Calculated properties

Compound  System  Method  Remark  Result
gaseous RhI2  name: rhodium diiodide  ωB97X-D3(BJ)  a ground state's spin is unsure  zero-point energy 0.032 eV
gaseous CoBr(CO)2⁻  doublet, anion of: bromodicarbonylcobalt  ωB97X-D3(BJ)  -  zero-point energy 0.432 eV; lowest harmonic vibrational wavenumber 46 1/cm; ω_max (harmonic) 2045 1/cm
gaseous BH3(OMe2)⁻  doublet, in loosely held pieces, anion of: (dimethyl ether)trihydridoboron  ωB97X-D3(BJ)  the ion is at best metastable  zero-point energy 2.856 eV
gaseous CHCl3⁻  doublet, in loosely held pieces, anion of: trichloromethane  ωB97X-D3(BJ)  -  zero-point energy 0.442 eV; lowest harmonic vibrational wavenumber 48 1/cm; ω_max (harmonic) 2935 1/cm
gaseous RuF4  name: ruthenium tetrafluoride  ωB97X-D3(BJ)  -  zero-point energy 0.238 eV; lowest harmonic vibrational wavenumber 88 1/cm; ω_max (harmonic) 722 1/cm
gaseous AlMe2(NH3)⁻  singlet, anion of: amminedimethylaluminium  ωB97X-D3(BJ)  -  zero-point energy 2.901 eV
gaseous Si(SiH3)Cl3  name: trichloro(silyl)silane  ωB97X-D3(BJ)  -  zero-point energy 0.849 eV; lowest harmonic vibrational wavenumber 100 1/cm; ω_max (harmonic) 2272 1/cm
gaseous Hf(SH)3⁻  singlet, rearranged, anion of: tris(sulfanyl)hafnium  ωB97X-D3(BJ)  -  zero-point energy 0.672 eV; lowest harmonic vibrational wavenumber 84 1/cm; ω_max (harmonic) 2744 1/cm
gaseous V(CF3)Cl3⁻  triplet, anion of: trichloro(trifluoromethyl)vanadium  ωB97X-D3(BJ)  -  zero-point energy 0.452 eV; lowest harmonic vibrational wavenumber 49 1/cm; ω_max (harmonic) 1173 1/cm
gaseous GeCl3(NHtBu)⁺  doublet, cation of: (tert-butylamino)trichlorogermane  ωB97X-D3(BJ)  the ion is at best metastable  zero-point energy 3.889 eV
gaseous SiMeCl⁻  doublet, anion of: chloro(methyl)silicon  ωB97X-D3(BJ)  -  zero-point energy 0.999 eV; lowest harmonic vibrational wavenumber 178 1/cm; ω_max (harmonic) 3081 1/cm
gaseous Al(OEt)2  name: diethoxoaluminium  ωB97X-D3(BJ)  -  zero-point energy 3.858 eV
gaseous B(iPr)Cl2  name: dichloro(isopropyl)borane  ωB97X-D3(BJ)  -  zero-point energy 2.754 eV
gaseous Ru(cod)(CO)2  name: dicarbonyl(1,5-cyclooctadiene)ruthenium  ωB97X-D3(BJ)  -  zero-point energy 5.480 eV
gaseous In(NEtMe)3⁺  doublet, cation of: tris(ethylmethylamido)indium  ωB97X-D3(BJ)  -  zero-point energy 8.998 eV
gaseous Hhfac  name: hexafluoroacetylacetone (enol)  ωB97X-D3(BJ)  -  zero-point energy 2.140 eV
gaseous NbMe5⁺  doublet, cation of: pentamethylniobium  ωB97X-D3(BJ)  -  zero-point energy 4.691 eV
gaseous RhMeF2⁺  quartet, cation of: difluoro(methyl)rhodium  ωB97X-D3(BJ)  -  zero-point energy 1.098 eV; lowest harmonic vibrational wavenumber 80 1/cm; ω_max (harmonic) 3228 1/cm
gaseous B(CH2SiMe3)Cl2⁻  doublet, anion of: dichloro(trimethylsilylmethyl)borane  ωB97X-D3(BJ)  the ion is at best metastable  zero-point energy 3.919 eV
gaseous HfBr  name: hafnium monobromide  ωB97X-D3(BJ)  -  zero-point energy 0.016 eV; vibrational constant ωe 263 1/cm
gaseous Ni(CO)3(PMe3)⁻  doublet, anion of: tricarbonyl(trimethylphosphine)nickel  ωB97X-D3(BJ)  the ion is at best metastable  zero-point energy 3.720 eV
gaseous TaCl2Br2⁻  triplet, anion of: dibromodichlorotantalum  ωB97X-D3(BJ)  -  zero-point energy 0.088 eV; lowest harmonic vibrational wavenumber 27 1/cm; ω_max (harmonic) 343 1/cm
gaseous SnMe(OH)3⁻  doublet, anion of: trihydroxo(methyl)tin  ωB97X-D3(BJ)  -  zero-point energy 2.013 eV
gaseous SiH2I⁻  singlet, anion of: iodosilyl radical  ωB97X-D3(BJ)  -  zero-point energy 0.406 eV